r2SCAN run on Hg2 Mn2 S3 Te1 (No. 6) finished: volume per atom = 24.9 Å^3/atom
LDA run on Cd1 Mg2 S5 Zn2 (No. 119) finished: volume per atom = 21.3 Å^3/atom
PBEsol run on ordered Sc0.5In0.5N (No. 141), at 5 GPa finished: volume per atom = 11.6 Å^3/atom
PBEsol run on Cd1 Li2 S2 Si1 Te2 (No. 42) finished: volume per atom = 24.5 Å^3/atom